First-principles data

With HSE06, we obtain for RhSCl (P63mc) a calculated E_g of 2.38 eV.